DFT results

## Sn2Ge3SeTe4 in R3m, rhombohedral, (11-20) face, 6.4 Å film
DFT (PBEsol) results
surface energy per unit area: 0.44 J/m^2

## MgCuSb in P6_3mc, hexagonal, (10-10) face, 15.0 Å film
r²SCAN+SOC results
remark: doubtful: it includes the strain energy of another functional's geometry
surface energy per unit area: 0.95 J/m^2

## perovskite lanthanum titanium trioxide in Pnma, orthorhombic, (100) face, 8.4 Å film
DFT (r2SCAN) results
surface energy per unit area: 1.28 J/m^2

## CaZn3Ge2 in C2/m, (100) surface, 21.5 Å film
vdW-DF3-opt2 results
remark: doubtful: it includes the strain energy of another functional's geometry
surface energy per unit area: 0.94 J/m^2

## Al8Si in I4/mmm, tetragonal, (101) face, 3.6 Å film
DFT (PBEsol) results
surface energy per unit area: 1.19 J/m^2

## HfVGe in P4/nmm, tetragonal, (100) face, 3.7 Å film
DFT (r2SCAN) results
surface energy per unit area: 2.48 J/m^2

## Ti3InN in C2/m, monoclinic, (100) face, 4.4 Å film
PET-OMAD-S (machine-learned potential) results
surface energy per unit area: 1.58 J/m^2

## TiZnGa in P-6m2, hexagonal, (11-20) face, 12.5 Å film
r²SCAN+SOC results
surface energy per unit area: 1.55 J/m^2

## Cs2TiBr5I in I4mm, tetragonal, (100) face, 11.5 Å film
DFT (r2SCAN) results
surface energy per unit area: 0.10 J/m^2

## MnCo2Al3 in P4/mmm, tetragonal, (110) face, 4.0 Å film
hybrid DFT (HSE06) results
remark: doubtful: it includes the strain energy of another functional's geometry
surface energy per unit area: 1.51 J/m^2

## Cd5ZnO6 in C2/m, (010) surface, 4.9 Å film
r²SCAN+D3(BJ)-ATM results
surface energy per unit area: 1.60 J/m^2

## CoPdNi2 in I-4m2, tetragonal, (100) face, 3.6 Å film
hybrid DFT (HSE06) results
remark: doubtful: it includes the strain energy of another functional's geometry
surface energy per unit area: 1.49 J/m^2

## Ag2Al in P2_1/m, monoclinic, (010) face, 8.9 Å film
TM results
remark: doubtful: it includes the strain energy of another functional's geometry
surface energy per unit area: 1.38 J/m^2

## Sc3Ta2NbC6 in C2/m, monoclinic, (010) face, 9.5 Å film
hybrid DFT (HSE06) results
remark: doubtful: it includes the strain energy of another functional's geometry
surface energy per unit area: 3.24 J/m^2

## Ni3ZnAl2 in P4/mmm, tetragonal, (110) face, 8.1 Å film
r²SCAN+rVV10 results
surface energy per unit area: 1.98 J/m^2

## MgInBr3 in Pnma, (001) surface, 15.1 Å film
DFT (r2SCAN) results
surface energy per unit area: 0.08 J/m^2

## Y2NiGe6 in Amm2, orthorhombic, (010) face, 7.9 Å film
DFT-LDA results
remark: doubtful: it includes the strain energy of another functional's geometry
surface energy per unit area: 1.29 J/m^2

## aluminum(III) oxide in P6_3/mmc, hexagonal, (10-10) face, 5.2 Å film
MACE-MPA-0 (machine-learned potential) results
surface energy per unit area: 1.15 J/m^2
observed: Al2O3 (phase not stated): mean surface energy = 0.905 J/m² (polycrystal)

## Co3Ni in P63/mmc, (0001) surface, 7.9 Å film
PET-OMat-S (machine-learned potential) results
surface energy per unit area: 2.13 J/m^2

## Rb2CuTaSe4 in Fddd, orthorhombic, (010) face, 17.3 Å film
HISS results
remark: doubtful: it includes the strain energy of another functional's geometry
surface energy per unit area: 0.21 J/m^2

## Ba3Sr2Pd in Immm, (010) surface, 9.3 Å film
DFT (PBEsol) results
surface energy per unit area: 0.37 J/m^2

## Li2PbGeSe4 in I-42m, tetragonal, (100) face, 10.3 Å film
WC results
remark: doubtful: it includes the strain energy of another functional's geometry
surface energy per unit area: 0.42 J/m^2

## CaNbIr2Al in I-4m2, tetragonal, (100) face, 8.3 Å film
r²SCAN+rVV10 results
remark: doubtful: it includes the strain energy of another functional's geometry
surface energy per unit area: 1.87 J/m^2

## ScRhCuSi2 in I-4m2, tetragonal, (100) face, 5.7 Å film
SOGGA results
remark: doubtful: it includes the strain energy of another functional's geometry
surface energy per unit area: 2.08 J/m^2

## Y2Sc3 in I4/mmm, tetragonal, (110) face, 9.5 Å film
DFT (PBEsol) results
surface energy per unit area: 1.12 J/m^2

## CaPd2Au4 in I4/mmm, tetragonal, (101) face, 12.7 Å film
DFT (PBEsol) results
surface energy per unit area: 1.29 J/m^2

## NaSnF2Cl in P21/m, (001) surface, 7.7 Å film
DFT (r2SCAN) results
remark: doubtful: it includes the strain energy of another functional's geometry
surface energy per unit area: 0.14 J/m^2

## Sc4Pd2AuGa in R-3m, (10-10) surface, 5.4 Å film
DFT (PBEsol) results
surface energy per unit area: 1.48 J/m^2

## Sc2NO in C2/c, monoclinic, (001) face, 6.7 Å film
DFT (r2SCAN) results
surface energy per unit area: 1.39 J/m^2

## Mg2Cd3Se2Te3 in Cm, monoclinic, (010) face, 8.9 Å film
DFT (r2SCAN) results
surface energy per unit area: 0.34 J/m^2

## Pb5SSe3Te in I4mm, (100) surface, 6.5 Å film
DFT (PBEsol) results
surface energy per unit area: 0.47 J/m^2

## μ-Ta7Ni6, (10-11) face, 8.3 Å film
r²SCAN+rVV10 results
surface energy per unit area: 3.35 J/m^2